DFT results

Task: estimate the DFT-r2SCAN result for an Y2Zn2Al(100) slab (P4/mbm) (10.4 Å film).
Answer: mean distance to the closest neighbouring atom 2.742 angstrom, film thickness (nucleus to nucleus) 9.048 angstrom and smallest interatomic separation 2.537 angstrom